| compound | space group | functional | remark | ω_max(Γ) [cm-1] |
|---|---|---|---|---|
| rhombohedral BiCa₂O₆Ta | R3̄ | r²SCAN | without LO-TO splitting | 758 |
| MgIn2ZnF6 | Fm-3m | GAM | without LO-TO splitting | 416 |
| trigonal AsB₃GaN₃ | P3m1 | r²SCAN | without LO-TO splitting | 1095 |
| rhombohedral HLiSZn | R3̄m | GGA-PBEsol | without LO-TO splitting | 1646 |